Simulation summary

Q: What does B2GP-PLYP-D3(BJ)//ωB97X-D3(BJ) give for the gas-phase dissociative ionization e⁻ + YCl2(OEt) → YCl2 + OEt⁺ (rearranged) + 2 e⁻ (remark: not checked against measurements)?
A: The 0 K thermochemical threshold energy is 11.33 eV.

Task: estimate the harmonic transition-state theory on rev-vdW-DF2 result for PtF₅* -> PtF₄* + F* on PtSi(011) with Si termination, in the b < a < c setting (remark: this method missed its lab check on barriers; the path may rise further; only an estimate, as no saddle converged; further bonds break past the saddle).
Answer: log₁₀ of the forward rate constant kf (s⁻¹) at 200 °C 12.6, log₁₀ of the forward rate constant kf (s⁻¹) at 300 °C 12.6, log₁₀ of the forward rate constant kf (s⁻¹) at 400 °C 12.6 and log₁₀(k_−1/s⁻¹), reverse step, per site with θ = 1 for each reacting adsorbate, T = 300 °C -12.9

Q: What does ωB97M(2)//PBE0-D3(BJ) give for the gas-phase reaction VBr → V + Br (remark: a ground state's spin is unsure)?
A: The BDE_298 is 357.0 kJ mol⁻¹.

Task: estimate the r²SCAN-D4//ωB97X-D3(BJ) result for the gas-phase dissociation SiEtF2 → SiEtF + F (remark: not checked against measurements).
Answer: BDE(0 K) 5.49 eV

Q: What does ωB97X-D3(BJ) give for the gas-phase protolysis TiF4 + HI → TiF3I + HF?
A: The r(Ti–F) of the reacting bond in the first reactant is 1.74 Å, the MBO(Ti–F) for the reacting bond in the first reactant is 0.98, the Hirshfeld stockholder charge of the first reactant's titanium atom is 0.84 e, the r(H-I) for the reacting bond of reactant 2 is 1.61 Å and the MBO(H–I) for the reacting bond in the second reactant is 0.99.

Task: estimate the r²SCAN+rVV10 result for the reaction SiMe3(NMe2) → SiMe3* + NMe2* (dissociative adsorption) on bare Cu(100) (1.01 nm² cell).
Answer: TS bond length of the Si–N bond that is cleaved 2.33 Å and νi(TS), lower bound 194 1/cm

Task: estimate the DFT (r2SCAN) result for the Σ19 (532)[-111] symmetric tilt grain boundary in fcc Al.
Answer: minimum Al-Al internuclear distance 2.56 Å

Q: What does transition-state theory on r²SCAN+rVV10 (no better than guessing on published processes) give for the initial uptake of tricarbonyl(2,3-dimethylbutadiene)ruthenium after the inhibitor acetic acid (100 Pa; a layer with a one-molecule gap in each cell wherever it stays) on pair of bare Ru(0001) and, as its reference, amorphous SiO₂ with 4.1 OH/nm² (gas-phase precursor at a pressure of 10 Pa) (remark: this method missed its lab check on sticking probabilities; first steps on ideal surfaces, not a film's selectivity; one patch of a glass that a learned potential made; the limits are for a further step that takes 1 s or no time; the slab has a lower form; this approach missed its lab check on selectivity; uptake on Ru(0001) is rough; uptake on SiO2 may be too high)?
A: The lower bound on log10 of the ratio of uptake rates, Ru(0001) to SiO₂, at 150 °C is -10.6, the lower bound on log10 of the ratio of uptake rates, Ru(0001) to SiO₂, at 250 °C is -9.0, the upper bound on log10 of the uptake-rate ratio, Ru(0001) to SiO₂, at 150 °C is -9.3 and the upper bound on log10 of the uptake-rate ratio, Ru(0001) to SiO₂, at 250 °C is -5.8.

Q: What does PBEsol + Boltzmann transport with a constant mean free path give for orthorhombic Y₂Ni₂In in Cmmm (r2SCAN-optimized geometry with lattice parameters c < a < b) (remark: the same calculation in r2SCAN missed its lab check; so anisotropic that a polycrystal's value can lie far from the mean)?
A: The 1/(e·abs(mean RH)) at 295 K is 10.4 ×10²² cm⁻³ and the μH/λ at 295 K (mean free path λ in nm) is 0.420 cm² V⁻¹ s⁻¹.

Q: What does RPBE give for hcp Ru(0001) on both sides of 7 H atoms per nm² (bottom-up layer sequence, 0° between close-packed rows) (remark: the same calculation in r2SCAN missed its lab check; an idealized interface)?
A: The minimum work of separation is 3.83 J/m².

Task: estimate the transition-state theory on r²SCAN+rVV10 result for the reaction Si-CH3 + NH3 → Si-NH2 + CH4 of one molecule with one Si-CH3 bond in organosilicate glass (SiCOH) with one methyl group to three Si (modelled as Si30C10O55H30) (at one 1.83 Å bond picked as typical, with the attacked Si bonded to 3 O and 1 C, and the leaving C to 3 H and 1 Si at angles of 109°, 111° and 112° to the bond) (remark: not checked against measurements; the glass is a bond-switching model; may be several orders of magnitude too high; no tunnelling or back reaction).
Answer: log10 of the rate constant in s⁻¹ from the pre-reaction complex at 25 °C -30.6 and lg r at 25 °C (reaction frequency r per bond in s⁻¹, gas uptake equilibrated at 1 bar) -30.9

Task: estimate the r²SCAN+rVV10 result for an isolated Sb adatom on clean m-HfO₂(1̄11) (prior to any reaction with the substrate) (remark: this method missed its lab check).
Answer: binding energy relative to the free atom (positive = bound) 1.22 eV

Task: estimate the DFT (r2SCAN) result for an O atom (bonded to 2 In, 1 Ga and 1 Zn; 3.95 Å from the defect) at interstitial H (charge -1; as H on metal; nearest metals Zn at 1.7 Å, In at 1.8 Å, Zn at 2.6 Å, Ga at 3.2 Å and Zn at 3.2 Å) in amorphous In-Ga-Zn oxide (In:Ga:Zn = 1:1:4) (remark: such values missed their lab check; a learned potential made the glass; usually not the lowest form at this charge).
Answer: ¹⁷O quadrupolar coupling constant C_Q -2.22 MHz and η (EFG) 0.89

Q: What does binary-encounter-Bethe (BEB) theory on Hartree-Fock orbitals with an ωB97M-V threshold give for gaseous TaF5(SMe2) (name: (dimethyl sulfide)pentafluorotantalum) (remark: not checked against measurements; Hartree-Fock's electronic state may differ from DFT's)?
A: The 100 eV total electron ionisation (EI) cross-section is 15.6 Å², the 200 eV total electron ionisation (EI) cross-section is 13.7 Å², the 500 eV total electron ionisation (EI) cross-section is 8.78 Å² and the 1000 eV total electron ionisation (EI) cross-section is 5.51 Å².

Q: What does DFT (r2SCAN) give for the fcc Cu(111)–B32 LiAl(110) contact (layers listed bottom to top, 10:2 commensurate supercell, up to 1.2% strain, close-packed directions misaligned by 6° between successive crystals) (remark: an idealized interface)?
A: The net charge per unit area of the bottom Cu from Bader analysis is -6.0 e/nm² and the net Bader charge per unit area on the top LiAl is 6.0 e/nm².

Q: What does HSE06+rVV10 on r²SCAN+rVV10 geometries give for one Cu atom on a perfect GaS monolayer without a substrate (adatom at its adsorption site, supercell with 64 sheet atoms)?
A: The absolute HOMO level on the vacuum scale, atom side is -4.02 eV and the LUMO energy relative to the vacuum level on the atom's side is -3.53 eV.

Q: What does hybrid DFT (HSE06) give for an O vacancy in amorphous In-Zn oxide (In:Zn = 5:1) (mean over 7 sites with 3 In around the O site) (remark: a learned potential made the glass; probably too shallow; leaves out levels buried in the valence band; some of its traps are shallow in r2SCAN, and may ionise in a larger cell)?
A: The Ed − EC (filled KS defect level), q = 0 is -0.88 eV.

Task: estimate the DFT (r2SCAN) result for an O atom (bonded to 2 In and 1 Ga; 2.52 Å from the defect) at an O vacancy holding one H (charge -1; as H on metal; the missing O was bonded to 1 In and 2 Ga; nearest metals Ga at 1.7 Å, Ga at 1.9 Å, In at 2.0 Å, In at 3.2 Å and Ga at 3.2 Å) in amorphous In-Ga mixed oxide with a molar In-to-Ga ratio of 3:1 (remark: such values missed their lab check; a learned potential made the glass; it may ionize in a larger cell; metals trap two of the electrons, and in HSE06 such forms are almost never as stable as charge +1).
Answer: ¹⁷O quadrupolar coupling constant C_Q 5.20 MHz and η (EFG) 0.36

Q: What does B2GP-PLYP-D3(BJ)//ωB97X-D3(BJ) give for gaseous P(NH2)2 (name: diamidophosphorus) (remark: not checked against measurements)?
A: The vertical ionization potential is 6.76 eV, the adiabatic ionisation energy is 6.00 eV, the AEA is 0.24 eV and the anion VDE is 0.66 eV.

Q: What does PBEsol on HSE06 geometries give for a defect pair of the Si self-interstitial and substitutional B in Si (charge 0, spin 1/2, about Cs symmetry, nucleus: Si with 4 Si at 2.35 to 2.36 Å, 5.61 Å from the atom with the most spin, mean of 2 alike) (remark: this charge is never the stable one; the isotropic part lacks core polarization)?
A: The ²⁹Si a_iso is -23.8 MHz and the ²⁹Si anisotropic hyperfine parameter b (with A∥ = a + 2b) is -2.07 MHz.

Task: estimate the HSE06 on r²SCAN geometries result for an O atom (bonded to 1 In and 2 Ga; 2.89 Å from the defect) at an O vacancy holding one H (charge -1; as H on metal; the missing O was bonded to 1 In, 1 Ga and 2 Zn; nearest metals Ga at 1.2 Å, Ga at 1.7 Å, Ga at 2.8 Å, Zn at 3.0 Å and In at 3.3 Å) in amorphous InGaZnO4 (cooled at 3 K/ps) (remark: such values missed their lab check; a learned potential made the glass; it may ionize in a larger cell; metals trap two of the electrons, and in HSE06 such forms are almost never as stable as charge +1).
Answer: ¹⁷O quadrupolar coupling constant C_Q 5.85 MHz

Task: estimate the PBEsol + Boltzmann transport with a constant mean free path result for orthorhombic Ca₂Pd₂Ge in Fdd2 (r2SCAN-optimized geometry with lattice parameters c < a < b) (remark: not checked against measurements).
Answer: transverse orbital magnetoresistance Δρ/ρ at Bλ = 100 T nm (averaged over three axes) 3.5 %, transverse orbital magnetoresistance Δρ/ρ at Bλ = 1000 T nm (averaged over three axes) 120 %, longitudinal orbital magnetoresistance Δρ/ρ at Bℓ = 100 T nm, averaged over three axes 1.5 % and longitudinal orbital magnetoresistance Δρ/ρ at Bℓ = 1000 T nm, averaged over three axes 18 %

Q: What does scalar-relativistic r²SCAN give for a single gas-phase pair of neutral As and Te atoms (lowest electronic state identified)?
A: The energy spacing of the two most stable electronic configurations identified at an interatomic distance of 0.8 Å is 0.31 eV and the energy spacing of the two most stable electronic configurations identified at an interatomic distance of 0.9 Å is 0.85 eV.

Q: What does rev-vdW-DF2//r²SCAN+rVV10 give for the etch step *AuCl + *Cl → AuCl2(g) (the Au is an adatom, and takes Cl from the terrace) on Au(111) with 5.2 Cl per nm² on its terrace (1.16 nm² cell) (remark: not checked against measurements; its electronic state is in doubt; the open-shell product is less sure)?
A: The overall barrier including desorption (largest rise from any state to a later one) is 2.50 eV.